First-principles data

When an O atom (bonded to 2 In, 1 Ga and 1 Zn; 3.33 Å from the defect) at an O vacancy (charge +2; the missing O was bonded to 3 In and 1 Ga; nearest metals In at 2.2 Å, Ga at 2.4 Å, In at 2.4 Å, In at 2.6 Å and Ga at 3.4 Å) in amorphous InGaZnO4 (a-InGaZnO4) is calculated with HSE06 on r²SCAN geometries (remark: such values missed their lab check; a learned potential made the glass), the quadrupole coupling C_Q of ¹⁷O is -1.80 MHz.